DFT results

Calculations on the In_Hf-Nb_Hf associate in monoclinic HfO2 (charge +1, spin 1/2, about C1 symmetry, nucleus: Hf with 7 O at 2.04 to 2.20 Å, 2.14 Å from the atom with the most spin) with HSE06 (remark: the isotropic part lacks core polarization) yield a ¹⁷⁷Hf isotropic hyperfine parameter a_iso of -18.6 MHz and an axial part (A∥ − A_iso)/2 of the ¹⁷⁷Hf hyperfine tensor of -0.78 MHz.